Be1 Cu2 S4 Si1 (space group Aem2) by r2SCAN (remark: doubtful) => hole mass (harmonic mean over directions) 1.125 m_e
calcium metavanadate (space group C2/m), -1.5% strain along [010], no Poisson relaxation by PBEsol (remark: doubtful) => hole mass (harmonic mean over directions) 3.905 m_e
Mg2 S2 Se1 Zn1 (space group I4mm) by OFR2 => hole mass (harmonic mean over directions) 0.579 m_e
CaTiPb2O6 (space group F-43m), on the lattice of SrTiPb2O6 by PBEsol (remark: doubtful) => hole mass (harmonic mean over directions) 1.351 m_e